{"compound": "Cs2TlVSe4", "space_group": "I-42m, #121", "system": "P = 1 GPa", "method": "PBEsol", "calculated energy band gap [eV]": 1.38}
{"compound": "SrLi2GeS2Se2", "space_group": "C2", "method": "PET-OMat-S+D3(BJ) (machine-learned potential)", "atomic volume [Å³/atom]": 21.9}